Simulation summary

LC-ωPBE-D3(BJ)/SMD//B3LYP-D4 with no outer waters gives the aqueous equilibrium [Ga(H2O)6]³⁺ + C9H6NO⁻ ⇌ [Ga(C9H6NO)(H2O)4]²⁺ + 2 H2O (ligand, in any protonation state: 8-hydroxyquinolinate) (remark: the same calculation in ωB97M-V/SMD missed its lab check; the method's mean absolute error on like measurements is 10.4 log units) a log10 of the association constant at 25 °C of 29.2.